DFT results

| formula | space group | functional | result | lab value |
|---|---|---|---|---|
| parsonsite (O10P2Pb2U) | - | DFT (r2SCAN) | shear elastic modulus 23.4 GPa; E 59.8 GPa; transverse contraction ratio 0.28; density ρ 6.23 g/cm³; bulk modulus of elasticity 42.8 GPa; universal anisotropy 2.3 | density 6.29 g/cm³ (anhydrous parsonite) |
| BiSbTe3 | P21/m, #11 | r2SCAN+rVV10 | compression modulus 27 GPa | - |
| AgInO6Se2 | Pnma, #62 | r2SCAN + SOC | SOC-induced valence-band spin splitting 0.00 meV; valence-band spin-splitting coefficient α 0.00 eV Å; spin-orbit-induced spin splitting in the conduction band 0.00 meV; spin-splitting parameter α of the conduction band 0.00 eV Å | - |
| MnNbP | P-62m, #189 | DFT (r2SCAN) | net magnetization 0.3 Bohr magnetons per atom | - |
| Cs4AuHCl2 | P2/m | r2SCAN+rVV10 | VB1–VB2 splitting 0.83 eV | - |
| La2Ni4Ga3 | Cmce | DFT (r2SCAN) | Bader partial charge averaged over La sites 1.30 e; Bader partial charge averaged over Ni sites -0.55 e; Bader partial charge averaged over Ga sites -0.13 e | - |
| C26H22Bi2Br6S4 | P-1, #2 | r2SCAN+rVV10 | m_e* at 19° from a 0.60 m0; electron mass 8° off the [1−1−1] direction 2.8 m0; electron mass 23° off the [1−11] direction 17 m0 | - |
| Nb2Ta3W | P21/m, #11 | DFT (r2SCAN) | free-carrier plasma energy without interband screening 6.96 eV; lowest of the three principal unscreened plasma energies 5.62 eV; energy of the lowest plasmon mode 22.57 eV; plasmonic FOM (−Re ε/Im ε) at 633 nm 0.05; solar absorptivity of the opaque material 33 %; light transmittance τ_v of a 10 nm layer 26 % | - |
| Rb2Cu(H2P2O7)2·2H2O | P-1, #2 | r2SCAN+U | EFG V_zz (Rb) -3.16 ×10²¹ V/m²; asymmetry parameter of the electric field gradient at Rb 0.35; magnitude of C_Q(Rb) 10.2 MHz; highest-frequency Rb NQR line 5.20 MHz; EFG V_zz (Cu) -24.5 ×10²¹ V/m²; asymmetry parameter of the electric field gradient at Cu 0.11 | - |
| PrCu3Fe4O12 | Im-3 | r2SCAN+U | formation energy from the elements -1.6 eV atom⁻¹ | - |
| C18H8BrClF2O3 | P-1 | r2SCAN+rVV10 | electron DOS effective mass 3.0 m0; effective density of states for electrons at T = 300 K 1.3e+20 per cm³; energy separation to the next conduction band 0.15 eV; hole effective mass 14 m0; density-of-states mass m_d* for holes 9.5 m0; hole effective density of states (Nv) at 300 K 7.3e+20 per cm³ | - |
| La6MoO12 | R-3, #148 | hybrid DFT (HSE06) | computed smallest direct band-gap energy E_g,dir 3.75 eV; computed band gap with SOC 3.69 eV | - |
| TaVF6 | R-3m | r2SCAN+U | m(Ta) -0.37 Bohr magnetons; m(V) 2.25 Bohr magnetons | - |
| La2P3Pt6 | I41/amd, #141 | DFT (r2SCAN) | density of electronic states at ε_F 0.47 per eV per atom | - |
| Au2Ga2SrZn | P-3m1, #164 | DFT (r2SCAN) | bare plasma frequency ω_pl 5.87 eV; root-mean-square Fermi velocity 9.40 ×10⁵ m/s; ρ·λ 14.3 ×10⁻¹⁶ Ω m²; smallest intraband plasma frequency 2.09 eV; max. plasma freq. 7.03 eV; ρ_0λ along the best axis 10.2 ×10⁻¹⁶ Ω m² | - |
| Ca2GaRh2Sn3 | Cm, #8 | DFT (r2SCAN) | electron occupation of the 5s subshell per tin atom 1.4; centre of gravity of the occupied Sn 5s states with respect to the Fermi energy -7.65 eV; electron occupation of the 5p subshell per tin atom 2.9; centre of gravity of the occupied Sn 5p states with respect to the Fermi energy -3.01 eV | - |
| IrLaO4 | P21/c, #14 | DFT (r2SCAN) | distance between the nearest iridium and oxygen atoms 1.92 Å; distance between the nearest lanthanum and oxygen atoms 2.33 Å | - |
| InLi2Pd | F-43m, #216 | DFT (r2SCAN) | partial DOS of Pd 4d states at E_F per eV and Pd atom 0.24; partial DOS of In 5s states at E_F per eV and In atom 0.072; partial DOS of In 5p states at E_F per eV and In atom 0.86 | - |
| CsF9Zn3 | P6/mmm, #191 | hybrid DFT (HSE06) | computed band gap 0.0 eV | - |
| Nb2STe3 | P3m1, #156 | r2SCAN+rVV10 | resistivity–mean free path product along the worst axis 461 ×10⁻¹⁶ Ω m²; current spin polarisation P 17 % | - |
| Tl2PtRh2Se6 | C2/m | r2SCAN+rVV10 | formation energy from the elements -0.5 eV atom⁻¹ | - |
| BFe6Ge2 | P-62m, #189 | DFT (r2SCAN) | normalized volume derivative of the magnetic moment, (V/M)(dM/dV) 0.61; bulk modulus of elasticity 176 GPa | - |
| Al5Ir4Ta | P4/mmm, #123 | DFT (r2SCAN) | absorptive part of the interband relative permittivity at 0.5 eV 52; absorptive part of the interband relative permittivity at 0.75 eV 33; absorptive part of the interband relative permittivity at 1 eV 26; absorptive part of the interband relative permittivity at 1.25 eV 27; absorptive part of the interband relative permittivity at 1.5 eV 28; absorptive part of the interband relative permittivity at 2 eV 19 | - |
| Ca2Cu3Si | Cm, #8 | DFT (r2SCAN) | Bader partial charge averaged over Ca sites 1.35 e; Bader partial charge averaged over Cu sites -0.63 e; Bader partial charge averaged over Si sites -0.82 e | - |